Computed values

HSE06 predicts that InCl (P4/nmm) has a calculated band gap of 2.15 eV.